compound & case & theory & remark & total electron-impact ionization cross section at 70 eV [Å²] & total electron-impact ionization cross section at 100 eV [Å²] & total electron-impact ionization cross section at 200 eV [Å²] & total electron-impact ionization cross section at 500 eV [Å²] & total electron-impact ionization cross section at 1000 eV [Å²] \\
\hline
gaseous CuMe2 & name: dimethylcopper & binary-encounter-Bethe (BEB) theory on Hartree-Fock orbitals with an ωB97M-V threshold & not checked against measurements; its ionization threshold is unsure; Hartree-Fock's electronic state may differ from DFT's & 9.27 & 9.09 & 7.47 & 4.64 & 2.92 \\
gaseous Si(OH)3 & name: trihydroxosilicon & binary-encounter-Bethe (BEB) theory on Hartree-Fock orbitals with an ωB97M-V threshold & not checked against measurements & 7.64 & 7.76 & 6.57 & 4.06 & 2.51 \\
gaseous NiCl2(AsH3) & name: (arsine)dichloronickel & binary-encounter-Bethe (BEB) theory on Hartree-Fock orbitals with an ωB97M-V threshold & not checked against measurements; its ionization threshold is unsure; Hartree-Fock's electronic state may differ from DFT's & 13.6 & 13.1 & 10.4 & 6.21 & 3.82 \\
gaseous Si(CH2Ph)Cl3 & name: (benzyl)trichlorosilane & binary-encounter-Bethe (BEB) theory on Hartree-Fock orbitals with an ωB97M-V threshold & not checked against measurements & 25.8 & 25.0 & 19.7 & 11.4 & 6.89 \\
gaseous GaCl2(NMe2) & name: dichloro(dimethylamido)gallium & binary-encounter-Bethe (BEB) theory on Hartree-Fock orbitals with an ωB97M-V threshold & not checked against measurements & 15.9 & 15.6 & 12.5 & 7.53 & 4.65 \\
gaseous Sn(OH)(dmap) & name: (1-dimethylamino-2-propoxo)(hydroxo)tin & binary-encounter-Bethe (BEB) theory on Hartree-Fock orbitals with an ωB97M-V threshold & not checked against measurements & 21.5 & 21.2 & 17.1 & 10.1 & 6.17 \\
gaseous SeH(OEt) & name: ethoxohydridoselenium & binary-encounter-Bethe (BEB) theory on Hartree-Fock orbitals with an ωB97M-V threshold & not checked against measurements & 11.0 & 10.7 & 8.48 & 4.97 & 3.01 \\
gaseous Cu(OMe)2 & name: dimethoxocopper & binary-encounter-Bethe (BEB) theory on Hartree-Fock orbitals with an ωB97M-V threshold & not checked against measurements; its ionization threshold is unsure; Hartree-Fock's electronic state may differ from DFT's & 11.3 & 11.5 & 9.88 & 6.30 & 3.98 \\